Simulation summary

A (100)-oriented surface of WCo2Ni [I-4m2] (3.5 Å thick film) was studied in DFT-r2SCAN, where its avg. NN distance rNN equals 2.452 Å, its slab thickness d between the centres of the outermost atoms equals 2.211 Å and its smallest interatomic separation equals 2.396 Å.